## Cl12 Cs4 Ge1 Ti1 (R$\bar{3}$m), at a pressure of 4 GPa
SevenNet-0 (machine-learned potential) results
mean atomic volume: 26.2 Å3/atom